Computed values

1. fluorinated α-Al2O3(0001), with 15.3 bridging F per nm², then modified (O replaced by 2 F: 0.7 per nm²), recoil ejection of AlF from the surface, outward normal kick, whole AlF moiety with shared ligands, anchored by 2 Al-O, 3 Al-F and 1 F-Al bonds, Al 3.50 Å below the highest atom, 1.37 nm² cell, 0 K: r²SCAN mean partial charge from Bader analysis on the aluminum attached to it before momentum transfer 2.52 e, mean partial charge from Bader analysis on the fluorine attached to it before momentum transfer -0.88 e, mean partial charge from Bader analysis on the oxygen attached to it before momentum transfer -1.66 e
2. 4H-SiC (space group P63mc, #186), magnesium-titanium pair (Mg_{Si}–Ti_{Si}), Si_h–Si_k site pair, M(q = +1) = 3 μ_B, M(q = 0) = 2 μ_B: r²SCAN (remark: the spin is unsure; the pair isn't bound at some charges; one charge would lose its carrier to a band; such barriers missed their lab check, and real ones can be far lower) classical activation energy for hole capture at charge 0, from the CC diagram 0.11 eV, nonradiative hole capture barrier in the Marcus approximation, charge state 0 before capture 0.11 eV
3. gaseous BEtCl2, name: dichloro(ethyl)borane: binary-encounter-Bethe (BEB) theory on G0W0 levels//ωB97X-D3(BJ) (remark: not checked against measurements) total electron-impact ionization cross section at 100 eV 13.8 Å², total electron-impact ionization cross section at 200 eV 10.7 Å², total electron-impact ionization cross section at 500 eV 6.18 Å², total electron-impact ionization cross section at 1000 eV 3.71 Å²
4. (001) face of bare monoclinic ZrO2, ordered monolayer of the thiol C4H10S (R-SH → RS* + H*, R = butyl, H* on a surface anion): optB88-vdW on rev-vdW-DF2 geometries (remark: not checked against measurements; the surface may rebuild to a lower form; a small difference, which magnifies errors) ΔE_rxn per additional molecule for a coverage change from 2.48 to 3.73 nm⁻² (exothermic if negative) -1.5 eV
5. Ag (space group Fm-3m, #225), niobium-vacancy pair (Nb_{Ag}–V_{Ag}), at the global minimum of its migration energy profile: r²SCAN (remark: a rival form or path lies close; the same calculation in PBEsol missed its lab check) relaxation volume -2.9 Å3
6. hexagonal GaN, iron-phosphorus pair (Fe_{Ga}–P_{N}), charge -1, spin 2, about Cs symmetry, nucleus: Ga with 3 N at 1.95 Å and 1 P at 2.20 Å, 3.75 Å from the atom with the most spin: HSE (remark: the isotropic part lacks core polarization) smallest-magnitude principal value of the ⁶⁹Ga hyperfine tensor -7.13 MHz, middle principal value of A(⁶⁹Ga) by magnitude -7.71 MHz, principal value of A(⁶⁹Ga) with the greatest magnitude -7.93 MHz
7. W (space group Pm-3n, #223), vacancy-mediated migration of scandium, on the W sublattice, in a pair with one W vacancy: RPBE on r2SCAN geometries (remark: the same calculation in r2SCAN missed its lab check on differences between solutes) activation energy of diffusion with equilibrium vacancies 6.22 eV, extrinsic diffusion activation energy (fixed vacancy concentration) 2.75 eV
8. wurtzite Al0.67Sc0.33N(0001) thin-film capacitor with its top and bottom Pt(111) electrodes shorted together, 8 cation planes thick, ordered alloy (minority cations in zigzag chains), epitaxially strained fcc Pt, ideally abrupt interfaces, single polar domain, Hf replacing 100% of the film's outermost cations at the top interface, P down, away from the top interface: LDA on r2SCAN+rVV10 geometries (remark: the same calculation in HSE06 missed its lab check) n-type SBH (polarization away from the interface) 2.08 eV, n-type Schottky barrier with polarisation pointing towards the interface 1.55 eV, hole barrier height for polarization directed away from the interface 0.38 eV, Φ_p (P pointing toward the interface) 0.91 eV
9. clean wz-ZnO(10-10) surface, F atom (in C5HF6O2; bonded to C; one of 6 alike) of reacted hexafluoroacetylacetone (enol) (split into C5HF6O2 (on Zn) and H (on O)), surface coverage 0.75 nm⁻²: HSE06 ΔSCF on r2SCAN+rVV10 geometries (remark: its lab check passed, but had no case like this; other products may be lower) F 1s core ionization energy (relative to the vacuum level of the surface with no adsorbate, calibrated using one experimental peak) 693.13 eV
10. ordered Hf0.5Zr0.5O2 (space group Cmmm, #65), platinum-for-hafnium substitution: DD-RSH-CAM (remark: spin-orbit coupling matters here, and is left out; less sure for a partly filled d or f shell; a charge may not be stable) (0/-1) level relative to the valence band maximum 3.81 eV, (0/-1) level's depth below the conduction band minimum 2.71 eV, (-1/-2) level relative to the valence band maximum 4.05 eV, (-1/-2) level's depth below the conduction band minimum 2.47 eV
11. CH3C(ads) on Rh(100): rev-vdW-DF2 net Bader charge of the adsorbate -0.31 e, change in work function due to adsorption of one adsorbate per 1.16 nm² -0.32 eV, highest-frequency harmonic mode of the adsorbate 2972 cm⁻¹
12. non-polar orthorhombic (Pbcn) ZrO2 with Se on 3.12% of the anion sites, relaxed lattice, Zr32O62Se2 simulation cell: GGA-PBEsol (remark: not checked against measurements) relative energy with respect to the ferroelectric Pca2_1 phase 67.5 meV per formula unit
13. an α-In2Se3-type monolayer of GaInSe3 (Se-Ga-Se-In-Se from the bottom), the polar form is the one with its fourfold metal below, in a form with sixfold metals and the middle anion centred (AbCaB), on its own relaxed lattice: r2SCAN+rVV10 (remark: not checked against measurements) energy relative to the polar phase 469.06 meV per 5-atom cell
14. amorphous In-Zn oxide (In:Zn = 2:1), O atom (bonded to 3 In; 3.39 Å from the defect) at an O vacancy holding one H (charge +1; as H on metal; the missing O was bonded to 4 In; nearest metals In at 1.9 Å, In at 2.4 Å, In at 2.4 Å, In at 2.8 Å and Zn at 3.5 Å): LAK on r2SCAN geometries (remark: such values missed their lab check; a learned potential made the glass) ¹⁷O C_Q 4.93 MHz
15. α-cristobalite SiO2(101) with 4.9 Q3 silanols (single Si-OH) per nm², reaction O-Mn(C5H5)* + N2H4 → O-Mn(NHNH2)* + CpH (co-reactant's ligand exchange; following O-H* + MnCp2 → O-Mn(C5H5)* + CpH; the grafted Mn is bonded to one O and one OH of the surface), in-plane supercell area 1.63 nm²: transition-state theory on RPBE//r2SCAN+rVV10 (remark: r2SCAN+rVV10 missed its lab check on barriers; the reference surface isn't in its lowest form) log k (base 10, s⁻¹) referenced to the adsorbed state, T = 300 °C 6.2, log k (base 10, s⁻¹) referenced to the adsorbed state, T = 400 °C 7.1
16. Mo(110)-(2×1)-O (θ = 1/2, 3-fold hollow sites), Si atom (in SiH3; bonded to 3 H, and to O of the surface) of the adsorbed product of the step SiH3(NiPr2) → SiH3* + NiPr2*, surface coverage 0.89 nm⁻²: PBEsol ΔSCF on r2SCAN+rVV10 geometries (remark: its lab check passed, but had no case like this; the product may have lower forms) Si 2p3/2 core-level binding energy relative to E_F (calibrated against one experimental peak) 101.28 eV
17. Ga-Zn-O in the amorphous phase (Ga:Zn at. ratio 2:1), Ga atom (bonded to 4 O; 2.94 Å from the defect) at interstitial H (charge -1; as H on metal; nearest metals Ga at 1.6 Å, Ga at 2.5 Å, Zn at 2.6 Å, Ga at 2.9 Å and Ga at 3.1 Å): HSE06 on r2SCAN geometries (remark: such values missed their lab check; a learned potential made the glass; usually not the lowest form at this charge; the sign means little, as η is near 1) nuclear quadrupole coupling constant C_Q of ⁷¹Ga 13.7 MHz
18. F on O's site in amorphous In-Ga-Zn oxide (In:Ga:Zn = 4:1:1), at an O site originally bonded to Zn at 2.02 Å, In at 2.16 Å, In at 2.16 Å, In at 2.39 Å: HSE06 (relaxed in HSE06) (remark: a learned potential made the glass; not checked against measurements; one site in one model) Fermi level, counted upwards from the conduction band minimum, at which the ion takes two electrons and parts into a neutral O vacancy and a distant ion (charge +1) 0.79 eV
19. HCl* → Cl* + H* on Si-terminated TaSi2(10-12) with 9.2 Cl/nm² preadsorbed, slab cell with a surface area of 1.53 nm²: harmonic transition-state theory on optB88-vdW//rev-vdW-DF2 (remark: the same calculation in rev-vdW-DF2 missed its lab check on clean surfaces' barriers; the layer has a lower arrangement that the search missed; the surface itself rearranges; the layer rearranges into a higher form than its reference, and a lower one may exist; may include a further rebuilding of the surface; the layer is metastable) log10 of the probability of reaction per impinging gas molecule at 300 °C, provided the layer does not block it -12.4
20. gas-phase conversion of SiHCl3 to SiCl3OC(CH3)(O) via protonolysis by CH3C(O)OH with release of H2: ωB97X-D3(BJ) entropy change of the reaction at 298 K and 1 bar -50.4 J/(mol K), zero-point vibrational energy contribution to the heat of reaction -21.3 kJ mol⁻¹
21. F-terminated monoclinic HfO2(001) (7.6 bridging F/nm²), surface Hf atom (bonded to 4 O and 2 F, and to N of the adsorbate; 1.0 Å below the adsorbate-free surface's top heavy atom) beside intact adsorbed pyridine, surface coverage 0.95 nm⁻²: r2SCAN on r2SCAN+rVV10 geometries (remark: one of several forms of this termination; the surface is metastable, as it has a lower form) ground-state q_Bader(Hf) 2.66 e, Bader charge of Hf with the core hole (hole charge included) 2.82 e
22. rutile SnO2, aluminum-aluminum pair (Al_{Sn}–Al_{Sn}), charge 0, spin 1, about C1 symmetry, nucleus: Sn with 6 O at 2.06 to 2.10 Å, 3.54 Å from the atom with the most spin: HSE net unpaired spin inside the atomic Voronoi polyhedron -0.001 electrons, s contribution to the site's PAW-sphere spin magnetisation -0.001 electrons, local p-channel spin population (PAW-sphere projection) -0.001 electrons
23. rutile GeO2 (space group P42/mnm), N on O's site next to N on O's site, charge 0, spin 1, about C2h symmetry, nucleus: N with 3 Ge at 1.91 to 1.94 Å, part of the defect and with the most spin, mean of 2 alike: PBEsol on HSE06 geometries ¹⁴N isotropic hyperfine coupling constant 11.8 MHz, ¹⁴N dipolar HFCC A_dip (A∥ = A_iso + 2A_dip) 18.6 MHz, quadrupolar coupling constant C_Q for nitrogen-14 2.90 MHz, net unpaired spin inside the atomic Voronoi polyhedron 0.786 electrons
24. the reaction Ru(chd)(CO)3* → Ru(cyclo[CH2CHCHCHCHCH])(CO)3* + H* on Ru(10-15) precovered with 11.8 H per nm², 1.69 nm² cell, chd: 1,3-cyclohexadiene: RPBE//rev-vdW-DF2 (remark: an adsorbed state may be short-lived; the reactant is unbound in this method, so this means little) reaction barrier measured from the adsorbed reactant 0.96 eV
25. Al_Zr point defect close to the interface of amorphous ZrO2 on amorphous Al2O3, 1.3 Å into the amorphous ZrO2 from interface 1, at a site bonded to 7 O, Fermi level at the VBM of amorphous ZrO2, against fcc Al and hcp Zr: HSE (remark: one site in one model; not converged with the cell's size; a hybrid's energy for a metal is a doubtful reference; not checked against measurements) E^f (q = +2) 0.90 eV, E^f (q = +1) 1.99 eV, E^f (q = 0) 4.45 eV
26. Si3Ge (P-4m2) with Tl on 1.04% of the Si sites (3.8×10²⁰ cm⁻³), ordered alloy, periodic array of neutral dopants, site beside 2 Si and 2 Ge, at the undoped r2SCAN lattice, site symmetry mm2, no spin-orbit coupling: TASK on r2SCAN geometries (remark: the same calculation in HSE06 missed its lab check; another form is close in energy, and other methods may prefer it; the mass is rough, as the band is strongly mixed) hole Drude effective mass 0.334 m_0, unscreened Drude plasma energy 1.25 eV
27. otherwise clean Si0.5Ge0.5(001)(2×1) of an unrelaxed epilayer lattice-locked to silicon, −2.0% biaxial strain, reaction In(CH3)2* → InCH3* + CH3* (decomposition of an adsorbed fragment; the group's CH3 moves to a surface Si atom that is three or more bonds from its site, and its In atom bonds to a surface Si atom that is two bonds from its site) at the two atoms of one dimer (Si-In(CH3)2 and Si-CH3), in-plane supercell area 2.36 nm²: r2SCAN+rVV10 (remark: one random arrangement of the alloy) R(C-Si) in the transition-state geometry, new bond 2.78 Å, R(In-Si) in the transition-state geometry, new bond 3.65 Å, R(In-C) in the transition-state geometry, bond broken 2.26 Å, lower bound on the TS imaginary frequency 65 cm⁻¹
28. Pca2₁ HfO2 with 12.5% Cr on cation sites, compensated by vacancies on 3.12% of O sites, zero stress, single Hf28Cr4O62 SQS cell, homogeneous polarization switching with polar and spacer layers interchanged: HSE06 on r2SCAN+rVV10 geometries (remark: not checked against measurements; may be too low, as this method's own top may lie elsewhere; another path to the same state is lower) ferroelectric switching barrier 70.1 meV per formula unit
29. GaP (space group F-43m), interstitial Li at the P core of the perfect 60° dislocation, Burgers vector 1/2⟨110⟩, line along ⟨110⟩, glide plane (111), core structure: glide set, with a 5/7 ring and a single period, one defect per 15.4 Å of line: HSE06 on r2SCAN geometries (remark: the same calculation in r2SCAN missed its lab check in Si; includes the potential of a charged line, which depends on the cell) binding energy to the dislocation (positive = attractive) at a Fermi level 0.68 eV above the VBM 0.79 eV, binding energy to the dislocation (positive = attractive) at a Fermi level 1.51 eV above the VBM 0.79 eV
30. P diffusion along the coherent interface of Rh(111) with Ru(0001), CSL-type match of 1:1 surface cells, in-plane rotation 0°, Ru strain -0.6% and -0.6%: RPBE (remark: the same calculation in r2SCAN missed its lab check; an idealized interface) P_Rh–V_Rh pair migration barrier along [-101] 0.53 eV, P_Rh–V_Rh pair migration barrier along [1-21] 0.53 eV, phosphorus interstitial or interstitialcy migration barrier in the [-101] direction 1.83 eV, phosphorus interstitial or interstitialcy migration barrier in the [1-21] direction 1.83 eV
31. gaseous TaCl4(OAc), name: (acetato)tetrachlorotantalum: G0W0@ωB97X-D3(BJ)//ωB97X-D3(BJ) (remark: not checked against measurements) binding energy of occupied level 1, counted from the highest, with levels of like energy grouped 11.2 eV, binding energy of occupied level 2, counted from the highest, with levels of like energy grouped 11.3 eV, binding energy of occupied level 3, counted from the highest, with levels of like energy grouped 11.6 eV, binding energy of occupied level 4, counted from the highest, with levels of like energy grouped 12.1 eV, binding energy of occupied level 5, counted from the highest, with levels of like energy grouped 12.2 eV, binding energy of occupied level 6, counted from the highest, with levels of like energy grouped 12.4 eV
32. the reaction 3 Al(C2H5)3(g) + 1/2 [NiCl2]2(g) → NiAl(s) + 2 Al(C2H5)2Cl(g) + 5/2 C2H4(g) + 5/2 C2H6(g): ωB97M(2) with measured sublimation enthalpies and rev-vdW-DF2's formation energy of the solid (remark: the same calculation in ωB97M-V missed its lab check) enthalpy change of the reaction at 298 K -3.73 eV